Simulation summary

## amorphous InGaZnO4 (cooled at 3 K/ps), Ga atom (bonded to 4 O at 1.82 to 1.91 Å), defect-free, quenched sample 1
HSE06 on r²SCAN geometries results
remark: such values missed their lab check; a learned potential made the glass
C_Q(⁷¹Ga): 23.5 MHz